First-principles data

formula	space group	case	method	remark	result	experiment
Mg₄Ce₂PtCu	Amm2	-	HSE06	-	net magnetization 0.3 μB/atom	-
ZnSe	I4/mmm	-	LDA	-	R at 589 nm 33.77 %; refractive index at a wavelength of 589 nm 3.650; optical extinction coefficient at a wavelength of 589 nm 0.648; refractive index at a wavelength of 193 nm 1.487; optical extinction coefficient at a wavelength of 193 nm 1.980	ZnSe (F-43m): refractive index = 2.4 (at 2500 nm)
Ca₃CoC₄	C2/m	-	PBEsol+SOC	-	average DOS within approximately ±0.2 eV of the Fermi level 0.317 states/eV per atom	-
YAlO2S	P4mm	-3.6% biaxial strain in the (001) plane	PBEsol	-	strong-absorption onset (α = 10 μm⁻¹) 4.165 eV; R at 589 nm 16.20 %; refractive index at a wavelength of 589 nm 2.347; optical extinction coefficient at a wavelength of 589 nm 0.000; refractive index at a wavelength of 193 nm 2.518; optical extinction coefficient at a wavelength of 193 nm 1.257	-
AlSb	Pa-3	-	WC	-	empirically estimated Vickers hardness 4.660 GPa; v_L (polycrystal) 4.564 km s⁻¹; transverse elastic wave velocity in the polycrystal 2.592 km s⁻¹; θ_D from elastic constants 286.4 K	AlSb (F-43m): longitudinal speed of sound = 4.85 km/s (298 K), transverse speed of sound = 2.84 km/s, Debye temperature = 292 K; AlSb (zincblende, F-43m): Knoop hardness = 413 kgf/mm² (300 K)
HgInBr₄	P1̄	-	r²SCAN+rVV10	-	harmonic average of the effective mass of holes over crystal directions 1.184 m_e	-
MgBe₃Se₄	P4̄3m	-1.5% biaxial strain in the (001) plane	HSE06	-	calculated smallest direct gap 3.506 eV; harmonic average of the effective mass of holes over crystal directions 0.442 m_e; elastic strain energy 3.372 meV per atom; half-trace of the in-plane stress tensor (compression negative) -1.746 GPa	-
SnC	P6₃mc	-	HSE06@PBE	-	calculated smallest direct gap 1.587 eV	-
NaBa4Ta3O12	Im-3m	+4.5% shear strain between [110] and [001]	HSEsol+SOC	-	calculated band-gap energy 4.3 eV	-
TlPbSbBr₆	P312	-	SCAN+rVV10	-	calculated band-gap energy 2.3 eV	-
L12 Pd₃Sn	-	-	vdW-DF-C09	-	E_form -0.5 eV/atom	-
Lu₂Cu₂SrPbTe₆	Amm2	-	HSE06	-	E_form -1.1 eV/atom	-
Cd₂Zn₂SeTe₃	Fmm2	C2 order	HSE06	-	unit-cell parameter a 8.827 Å; unit-cell edge length b 8.777 Å; unit cell dimension c 12.57 Å; ρ 5.576 g/cm^3; avg. NN distance r_NN 2.613 Å	-
Pd₅In	Cmmm	-	vdW-DF-cx	-	average DOS within approximately ±0.2 eV of the Fermi level 0.900 states/eV per atom	-
Sc₄RhLi₂Ga	R3̄m	-	vdW-DF3-opt2	-	average DOS within approximately ±0.2 eV of the Fermi level 0.768 states/eV per atom	-
Ti₅Al₂C₃	R3̄m	-	HSE06	-	atomic volume 13 Å3/atom	-
Xe	Fm-3m	-	DD-RSH-CAM	-	calculated band-gap energy 10.3 eV	Xe (solid): band gap = 9.3 eV (at normal density)
SnPt2S2Se4	P3m1	+2.4% uniaxial strain along [1-100]	r2SCAN	doubtful: the average over energy may be far from the value at the Fermi level itself, and can even change the other way	average DOS within approximately ±0.2 eV of the Fermi level 0.101 states/eV per atom	-
Zn₃SeTe₂	I4̄m2	-	r2SCAN	-	calculated smallest direct gap 1.636 eV	-
WIrCu	I4mm	-	PET-OMat-S (machine-learned potential)	-	E_form 0.1 eV/atom	-
PtPd₂Cu	P4/mmm	-	LDA	-	bulk modulus B_0 237 GPa	-
AuZrPO₅	C2/c	on the lattice of AgZrPO5	r2SCAN	-	average electron effective mass 0.67 m_e	-
C₁₀H₆Br₂AgI₄N₂	P1̄	at 2 GPa	HSE06+D3(BJ)	-	calculated band-gap energy 0.0 eV	-
MgMn₂SSe₂	Imm2	on the lattice of MgZn2SSe2	SCAN+rVV10	-	net magnetization 1.7 μB/atom	-